Within LAK on r2SCAN geometries, an O atom (bonded to 2 In and 1 Ga; 1.63 Å from the defect) at an O vacancy holding two H (charge +2; as one H on metal and a hydroxyl; the missing O was bonded to 3 In; nearest metals In at 2.0 Å, In at 2.3 Å, In at 2.6 Å, In at 2.9 Å and In at 3.3 Å) in amorphous In-Ga-Zn oxide (In:Ga:Zn = 5:1:6) (remark: such values missed their lab check; a learned potential made the glass) is found to have a quadrupole coupling C_Q of ¹⁷O of 3.46 MHz.

An O atom (bonded to 1 In and 2 Ga; 2.40 Å from the defect) at interstitial H (charge +1; as a hydroxyl; nearest metals Ga at 2.4 Å, In at 2.5 Å, Ga at 2.5 Å, Zn at 2.6 Å and Ga at 2.9 Å) in In-Ga-Zn oxide (amorphous, 2:2:1 metal atomic ratio) was studied in HSE06 on r2SCAN geometries (remark: such values missed their lab check; a learned potential made the glass), where its quadrupole coupling C_Q of ¹⁷O equals 4.81 MHz.

Within r²SCAN, an O atom (bonded to 3 In; 3.89 Å from the defect) at an O vacancy holding one H (charge -1; as H on metal; the missing O was bonded to 1 Ga and 2 Zn; nearest metals Zn at 1.6 Å, Ga at 1.6 Å, Zn at 2.2 Å, Zn at 2.6 Å and In at 3.3 Å) in amorphous In-Ga-Zn oxide (In:Ga:Zn = 2:1:1) (remark: such values missed their lab check; a learned potential made the glass; the structure isn't a minimum in HSE06; it may ionize in a larger cell; metals trap two of the electrons, and in HSE06 such forms are almost never as stable as charge +1) is found to have a quadrupole coupling C_Q of ¹⁷O of 5.41 MHz and a field-gradient asymmetry η of 0.45.

An O atom (bonded to 1 In, 1 Ga and 1 Zn; 2.79 Å from the defect) at an O vacancy holding one H (charge -1; as H on metal; the missing O was bonded to 1 In and 2 Ga; nearest metals Ga at 1.6 Å, In at 2.3 Å, Ga at 2.6 Å, Zn at 3.5 Å and Ga at 3.5 Å) in low-density non-crystalline InGaZnO4 (mass density 5.53 g/cm³) was studied in HSE06 on r2SCAN geometries (remark: such values missed their lab check; a learned potential made the glass; metals trap two of the electrons, and in HSE06 such forms are almost never as stable as charge +1; includes a lasting rearrangement of the glass), where its quadrupole coupling C_Q of ¹⁷O equals 4.85 MHz.

An O atom (bonded to 4 In; 2.93 Å from the defect) at an O vacancy holding one H (charge +1; as H on metal; the missing O was bonded to 3 In; nearest metals In at 1.9 Å, In at 2.2 Å, In at 2.8 Å, In at 3.3 Å and In at 3.6 Å) in In-Ga-Zn oxide (amorphous, 10:1:1 metal atomic ratio) was studied in HSE06 on r2SCAN geometries (remark: such values missed their lab check; a learned potential made the glass), where its quadrupole coupling C_Q of ¹⁷O equals 3.49 MHz.

An O atom (bonded to 2 In and 1 Ga at 1.83 to 2.11 Å) in In-Ga-Zn oxide (amorphous, 3:1:2 metal atomic ratio) (quenched structure 2, no defects) was studied in r²SCAN (remark: such values missed their lab check; a learned potential made the glass), where its quadrupole coupling C_Q of ¹⁷O equals -4.63 MHz and its field-gradient asymmetry η equals 0.66.

Within LAK on r2SCAN geometries, an O atom (bonded to 3 In at 2.06 to 2.09 Å) (the higher in coupling of 2 such) in In-Ga-Zn oxide (amorphous, 4:1:1 metal atomic ratio) (quenched structure 1, no defects) (remark: such values missed their lab check; a learned potential made the glass) is found to have a quadrupole coupling C_Q of ¹⁷O of 5.00 MHz.

An O atom (bonded to 4 In at 2.14 to 2.28 Å) (the highest in coupling of 3 such) in a-In-Zn-O (cation ratio In:Zn = 2:1) (quenched structure 1, no defects) was studied in HSE06 on r2SCAN geometries (remark: such values missed their lab check; a learned potential made the glass), where its quadrupole coupling C_Q of ¹⁷O equals 3.18 MHz.